1. monoclinic Si4GeC (space group Pm, No. 6): MS2 (remark: doubtful: it includes the strain energy of another functional's geometry) formation enthalpy 0.48 eV atom⁻¹
2. rhombohedral ordered Sn2.5Ge0.5C2(11-20) surface (space group R3m, No. 160), 7.5 Å thick film: r²SCAN calculated min. direct gap 0.612 eV